Simulation summary

Calculations on ScCoBi7 in C2/m, No. 12 with r2SCAN+rVV10 yield a mean atomic volume of 30.2 Å³/atom.

Calculations on BaIrTe3 in Pnma, No. 62 with r2SCAN yield a mean atomic volume of 30.7 Å³/atom.

With SCAN, we obtain for BiRhO3 in Cmcm a mean atomic volume of 12.2 Å³/atom.

Calculations on gallium monoxide (GaO) in P6_3/mmc, No. 194 (spin-unpolarized) with r2SCAN yield a mean atomic volume of 13.0 Å³/atom.

Calculations on TmAl3C3 in P63/mmc with r2SCAN yield a mean atomic volume of 12.2 Å³/atom.

With r2SCAN+U, we obtain for Mo3TcO11 in Cm, No. 8 a mean atomic volume of 15.1 Å³/atom.

Calculations on Ag3Sn6As in R3m, No. 160 with r2SCAN yield a mean atomic volume of 28.3 Å³/atom.

With r2SCAN, we obtain for SrCoMoN3 in P2_1/c, No. 14 a mean atomic volume of 14.4 Å³/atom.

With r2SCAN+rVV10, we obtain for Ga2AlSbTe6 in P1 a mean atomic volume of 32.5 Å³/atom.

With r2SCAN, we obtain for Zn4BeO5 in P2_1, No. 4 a mean atomic volume of 10.6 Å³/atom.

Calculations on HgPdSe2 in P4_2/mmc, No. 131 with r2SCAN+rVV10 yield a mean atomic volume of 25.1 Å³/atom.

With HSE06, we obtain for K9SrMo5ReO24 in P1, No. 1 a mean atomic volume of 20.4 Å³/atom.